DFT results

formula & case & method & harmonic wavenumber of the guest with the sheet held still (highest mode) [cm-1] & harmonic wavenumber of the guest with the sheet held still (2nd highest mode) [cm-1] & harmonic wavenumber of the guest with the sheet held still (3rd highest mode) [cm-1] \\
\hline
one Br atom on suspended 1H-WS₂ monolayer with a closest-spaced top–bottom pair of S vacancies & position: landing site & r2SCAN+rVV10 & 181 & 175 & 175 \\